Calculated properties

At the PBEsol level, the tetragonal Hf2 Pt1 Si2(100) surface in P4/mbm (12.6 Å thick) shows a surface energy of 2.16 J/m². According to r²SCAN, the rhombohedral Hf2 Mg3(11$\bar{2}$0) surface in R$\bar{3}$m (11.1 Å thick) has a surface energy of 1.35 J/m². According to TM, the orthorhombic Al1 Ba1 Cu2(010) surface in Pmmn (13.9 Å thick) (remark: doubtful: it includes the strain energy of another functional's geometry) has a surface energy of 1.11 J/m². According to r²SCAN, the (101) surface of Mn2Al in I4/mmm (10.5 Å film) (remark: doubtful) has a surface energy of 3.31 J/m². At the PBEsol level, the monoclinic As1 Ir1 Sb1(001) surface in P2$_{1}$/c (5.9 Å thick) shows a surface energy of 1.26 J/m². At the PBEsol level, the orthorhombic gadolinium sesquitelluride(100) surface in Pnma (11.9 Å thick) shows a surface energy of 0.49 J/m². According to r2SCAN+D3(BJ), the orthorhombic Ag1 Sc1 Se2(100) surface in P2$_{1}$2$_{1}$2$_{1}$ (7.9 Å thick) (remark: doubtful: it includes the strain energy of another functional's geometry) has a surface energy of 0.62 J/m². According to HSE06, the monoclinic Al6 Au1 Pd5(001) surface in P2/m (6.5 Å thick) (remark: doubtful: it includes the strain energy of another functional's geometry) has a surface energy of 1.33 J/m². According to HISS, the orthorhombic As1 Ga1 In4 P4(010) surface in Imm2 (6.2 Å thick) (remark: doubtful: it includes the strain energy of another functional's geometry) has a surface energy of 0.81 J/m². According to WC, the cubic Al1 Co1 Cu1 Ta1(110) surface in F$\bar{4}$3m (4.2 Å thick) (remark: doubtful: it includes the strain energy of another functional's geometry) has a surface energy of 2.46 J/m². According to PET-OMAD-S (machine-learned potential), the orthorhombic Sc2 Se1 Si1(001) surface in Cmcm (5.6 Å thick) has a surface energy of 1.33 J/m². According to HSE06, the (110) surface of Ba4GaO in Pmn21 (12.4 Å film) (remark: doubtful: it includes the strain energy of another functional's geometry) has a surface energy of 0.40 J/m². According to PBEsol, the cubic Co1 H6 Rb3(110) surface in Fm$\bar{3}$m (6.0 Å thick) has a surface energy of 0.31 J/m². According to PBEsol, the monoclinic Au2 Mg3 Zn4(010) surface in C2/m (6.4 Å thick) has a surface energy of 1.06 J/m². At the PBEsol level, the orthorhombic Ge1 Hf1 O8 Si2(100) surface in Cmm2 (9.2 Å thick) shows a surface energy of 1.10 J/m². According to HSE06, the orthorhombic Mg1 Pd6 Zn5(010) surface in Cmmm (12.3 Å thick) (remark: doubtful: it includes the strain energy of another functional's geometry) has a surface energy of 1.37 J/m². According to PBEsol, the tetragonal Cu1 Ta2 W1(110) surface in P4/mmm (11.5 Å thick) has a surface energy of 2.68 J/m². According to PBEsol, the (001) surface of Co3Pt4Ni2 in C2/m (15.0 Å film) has a surface energy of 2.66 J/m². At the r²SCAN level, the monoclinic Co1 O5 Sr1 Te1(110) surface in C2/c (10.4 Å thick) shows a surface energy of 0.79 J/m². At the mBEEF level, the orthorhombic Mo2 Rh1 Ta3(010) surface in Cmmm (20.1 Å thick) (remark: doubtful: it includes the strain energy of another functional's geometry) shows a surface energy of 3.26 J/m². At the SOGGA level, the rhombohedral Cu2 Pt1 Rh1(11$\bar{2}$0) surface in R3m (5.3 Å thick) (remark: doubtful: it includes the strain energy of another functional's geometry) shows a surface energy of 2.42 J/m². According to SevenNet-l3i5 (machine-learned potential), the cubic N1 Ni6 Pd2(111) surface in Fm$\bar{3}$m (12.7 Å thick) has a surface energy of 1.58 J/m². At the PBEsol level, the (110) surface of Cd2Mn3O8 in C2/m (15.1 Å film) (remark: not the ground state) shows a surface energy of 1.09 J/m². According to r²SCAN, the tetragonal Ag3 Te2(101) surface in P$\bar{4}$2$_{1}$m (8.3 Å thick) (remark: doubtful: this method may have relaxed the cell to another structure than the given one) has a surface energy of 0.26 J/m². According to PBEsol, the orthorhombic Au4 Si1(110) surface in C222$_{1}$ (14.0 Å thick) has a surface energy of 0.97 J/m². According to PBEsol, the hcp hafnium metal(0001) surface in P6$_{3}$/mmc (12.5 Å thick) has a surface energy of 1.88 J/m². At the r²SCAN level, the tetragonal hafnium zirconate(110) surface in I4$_{1}$/amd (3.6 Å thick) shows a surface energy of 1.09 J/m². At the MACE-MPA-0 (machine-learned potential) level, the orthorhombic Bi1 La1 O3(100) surface in Pnma (12.9 Å thick) shows a surface energy of 0.62 J/m². At the HSE06 level, the (110) surface of RuCuGa2 in P4/mmm (8.8 Å film) (remark: doubtful: it includes the strain energy of another functional's geometry) shows a surface energy of 1.26 J/m². At the HSE06 level, the monoclinic Bi2 In3 Sr2(100) surface in C2/m (11.2 Å thick) (remark: doubtful: it includes the strain energy of another functional's geometry) shows a surface energy of 0.37 J/m². At the HSE06 level, the tetragonal Mg3 Sn1 Zn2(110) surface in P4/mmm (9.4 Å thick) (remark: doubtful: it includes the strain energy of another functional's geometry) shows a surface energy of 0.60 J/m². According to vdW-DF-cx, the trigonal Al1 As3 Ga5 N3(10$\bar{1}$0) surface in P31m (16.0 Å thick) (remark: doubtful: it includes the strain energy of another functional's geometry) has a surface energy of -0.10 J/m².